First-principles data

Crystal	Space group	Case	Method	Remark	Result	experiment
Ta2V3Rh	R-3m	-	r2SCAN	-	bulk modulus 230 GPa	-
manganese distannide	I4/mcm	-	LAK	-	density of states within about 0.2 eV of the Fermi level 0.560 states/eV per atom; spin polarisation near the Fermi level -32.89 %; largest spin moment on one atom 3.729 μB	ordered moment = 2.3 μB (tetragonal, for Mn, neutron diffraction)
Mn2Fe3Ge	P63/mmc	-	r2SCAN	-	density of states within about 0.4 eV of the Fermi level 0.697 states/eV per atom; spin polarisation near the Fermi level -35.44 %; shear modulus (Hill average) 76.41 GPa; Young's modulus (Hill average) 189.0 GPa; elastic constant C11 221.5 GPa; elastic constant C12 71.36 GPa	-
Ni6CoSi7	P4/mmm	-	PBEsol	-	lattice constant a 2.781 Å; lattice constant c 19.76 Å; density 6.603 g/cm³; mean distance to the nearest neighbour 2.409 Å	-
ZrIrGa5	P4/mmm	+2% biaxial strain in the (001) plane	r2SCAN	-	strain normal to the (001) plane -1.693 %	-
Zn6S3Se2Te	R3m	-	PET-OMat-S (machine-learned potential)	-	energy of formation -0.7 eV per atom	-
Ti3Co7	C2/m	at 10 GPa	HSEsol	-	theoretical band gap 0.0 eV	-
Sn4HgSeTe4	I4mm	+4.5% shear strain between [110] and [001]	HSE06	-	density of states within about 0.2 eV of the Fermi level 0.220 states/eV per atom	-
CrRh	Amm2	-	PBEsol	-	lattice constant a 2.642 Å; lattice constant b 12.72 Å; lattice constant c 4.454 Å; density 10.31 g/cm³; mean distance to the nearest neighbour 2.432 Å	-
BeZn3SeTe3	Amm2	-	MACE-MPA-0+D3(BJ) (machine-learned potential)	-	bulk modulus 58 GPa	-
SrCa2Te3	C2/m	ordered C2/m structure	r2SCAN	-	hole mass (harmonic mean over directions) 0.361 m_e; energy relative to the Immm order -2.686 meV/atom	-
FePt2Mn6	C2/m	-	PBEsol	not the ground state; doubtful	net moment 0.5 μB per atom	-
SnS	P63/mmc	-	LDA	-	density of states within about 0.2 eV of the Fermi level 0.204 states/eV per atom; mean Fermi velocity 6.397 10⁵ m/s	-
C14H9I	Pnma	pressure: 3 GPa	PET-OMAD-S+D3(BJ) (machine-learned potential)	doubtful: it relaxed to a cell whose proportions differ from the given one's by over 8%	lowest optical phonon at the zone centre (negative if imaginary) 25.61 cm⁻¹	-
FeN3O3Br	P63mc	pressure: 2 GPa	r²SCAN+D3(BJ)	doubtful	mean electron mass 4.96 electron masses	-
MnAl2TiO6	R3	-	HISS	not the ground state	hole mass (harmonic mean over directions) 1.867 m_e; largest spin moment on one atom 4.345 μB	-
scheelite SrWO4	I41/a	+1.5% shear strain between [001] and [100]	PBEsol	-	energy relative to the unstrained cell 0.328 meV/atom; shear stress 0.468 GPa	-
Y3Cu4Ge4	Immm	-	PBEsol	-	bulk modulus 110 GPa	-
Zr2N2Te	Immm	-	HSE12	-	theoretical band gap 1.4 eV	-
In3Al2As2Sb3	Cm	under biaxial strain of +1% in the (001) plane	PET-OMAD-S (machine-learned potential)	-	energy relative to the unstrained cell 1.389 meV/atom; mean in-plane stress, positive in tension 0.754 GPa	-
Pd5GeP	P4/mmm	-	PBEsol	-	elastic constant C33 264.1 GPa; elastic constant C44 51.48 GPa; Poisson's ratio (Hill average) 0.366; longitudinal speed of sound in a polycrystal 5.054 km/s; transverse speed of sound in a polycrystal 2.321 km/s; elastic Debye temperature 318.7 K	-
TaPd8	I4/mmm	-	GFN1-xTB (tight binding)	-	lowest optical phonon at the zone centre (negative if imaginary) 86.11 cm⁻¹	-
Pb6Si3C	I-4m2	-	r2SCAN	doubtful	density of states within about 0.2 eV of the Fermi level 0.401 states/eV per atom	-
BaSr3Sc2O6	C2	-	PBEsol	doubtful: the result may have an error that comes from the set-up or the analysis	mean distance from the Sc site to its 6 nearest neighbours 2.366 Å	-